Q: What does PBEsol give for an Al<sub>2</sub>Ga<sub>2</sub>N<sub>3</sub>P(11-20) slab (space group R3m) (4.9 Å thick layer)?
A: The electron affinity (EA) is 4.11 eV.

Task: estimate the HSE06 result for a Cd<sub>2</sub>GeP<sub>4</sub>Sn(100) slab (space group I-4) (5.8 Å thick layer).
Answer: electron affinity (EA) 3.64 eV